formula	symmetry	case	measured	functional	result
cubic lead titanate	Pm-3m, #221	initial space group: Pm-3m	-	HSE06 hybrid DFT	calculated minimum direct band gap 2.665 eV
tantalum carbide	P63/mmc, #194	initially NiAs-type	TaC (B1, Fm-3m): shear modulus = 220 GPa (300 K); TaC (Fm-3m): Young's modulus = 560 GPa	PET-OMat-S (machine-learned potential)	modulus of rigidity (Hill average) 141.9 GPa; Young's modulus (Voigt–Reuss–Hill average) 364.1 GPa; E − E_rocksalt 342.5 meV/atom